DFT results

Task: estimate the HSE06 at r2SCAN's lattice result for Mg on Ga's site next to Si on Ga's site in zinc-blende GaP in F-43m (charge 0, Cs symmetry).
Answer: mean distance from Si to 4 P neighbours (for the defect's Si, 64-site cell, one k-point) 2.273 Å

Task: estimate the ωB97M-V/C-PCM//B3LYP-D4 result for the aqueous cleavage of the Si-As bond of SiF3-AsH2 (a cluster model of arsenic-doped silicon) by F⁻ (3 further explicit waters, etchant at 1 mol/L, associative path) (remark: this method missed its lab check; no saddle was found, so a constrained structure stands in for it).
Answer: Gibbs energy of the first transition state relative to the separated reactants (Si-F forms, 25 °C) 40.6 kJ/mol

Task: estimate the DFT-r2SCAN result for MgZnO2 (Pmc21) with W replacing 12.5% of the Zn atoms, i.e. 2.6×10²¹ W atoms per cm³ (ordered alloy, periodic array of neutral dopants, at the undoped r2SCAN lattice, site symmetry m, no spin-orbit coupling) (remark: not checked against measurements; the host is distorted throughout the cell; another form is close in energy, and other methods may prefer it; the valence band edge is ill-defined).
Answer: mean energy of the second-lowest majority-spin W d level in the conduction band (above the valence band edge) 6.75 eV, bottom of the second-lowest majority-spin W d level in the conduction band (above the valence band edge) 5.40 eV, top of the second-lowest majority-spin W d level in the conduction band (above the valence band edge) 8.48 eV, filling of the second-lowest majority-spin W d level in the conduction band 0.0 % and share on W of the second-lowest majority-spin W d level in the conduction band 36 %

Task: estimate the DFT-r2SCAN result for an O atom (bonded to 1 In, 1 Ga and 2 Zn; 3.08 Å from the defect) at an O vacancy (charge +2; the missing O was bonded to 1 In, 1 Ga and 1 Zn; nearest metals Zn at 1.9 Å, In at 2.2 Å, Zn at 2.5 Å, Ga at 3.1 Å and Zn at 3.4 Å) in melt-quenched amorphous InGaZnO4 (quench rate 270 K/ps) (remark: such values missed their lab check; a learned potential made the glass; includes a lasting rearrangement of the glass).
Answer: quadrupole coupling C_Q of ¹⁷O -2.21 MHz and field-gradient asymmetry η 0.82

Task: estimate the r2SCAN with semicore states result for an O atom (bonded to 2 Ga and 1 Zn at 1.84 to 1.94 Å) in amorphous ternary oxide containing gallium and zinc in a mole ratio of 1 to 2 (defect-free, quenched sample 7) (remark: such values missed their lab check; a learned potential made the glass).
Answer: quadrupole coupling C_Q of ¹⁷O 5.07 MHz

Task: estimate the DFT-r2SCAN result for the phosphorus impurity at a Σ13 (431)/[-111] symmetric tilt grain boundary in face-centered cubic copper (substituting for Cu, 3.07 solute atoms per nm²).
Answer: shortest P-Cu distance 2.23 Å, Bader charge of the P solute -0.59 e and expansion normal to the boundary, relative to the clean one 0.00 Å

Task: estimate the DFT-r2SCAN result for an In atom (bonded to 6 O; 2.53 Å from the defect) at interstitial H (charge +1; as a hydroxyl; nearest metals Zn at 2.3 Å, Zn at 2.3 Å, In at 2.5 Å, In at 2.6 Å and In at 2.7 Å) in amorphous ternary oxide containing indium and zinc in a mole ratio of 5 to 1 (remark: not checked against measurements; a learned potential made the glass; without the cell's charged background, about 0.2 eV higher per unit of positive charge; with the core hole its sign may differ).
Answer: initial-state In 1s binding-energy shift (relative to its element's mean in the defect-free film) -0.34 eV and initial-state In 1s binding-energy shift (relative to the same atom without the defect) 0.31 eV

Task: estimate the r2SCAN on HSE06 geometries result for the complex formed by the Ga vacancy and an In substitutional on Ga in GaN (charge -2, spin 1/2, about Cs symmetry, nucleus: Ga with 4 N at 1.94 to 1.95 Å, 4.4 Å from the atom with the most spin, mean of 2 alike).
Answer: quadrupole coupling eQVzz/h of ⁶⁹Ga 2.62 MHz and net spin on the atom (in its Voronoi cell) 0.001 electrons